DFT results

Within SevenNet-0 (machine-learned potential), L12 tantalum trialuminide (remark: without LO-TO splitting) is found to have a maximum zone-center phonon frequency (no LO-TO splitting) of 268 1/cm.
monoclinic PbGe3Se4 in Pm was studied in DFT-r2SCAN (remark: doubtful: it includes the strain energy of another functional's geometry), where its enthalpy of formation equals -0.30 eV per atom.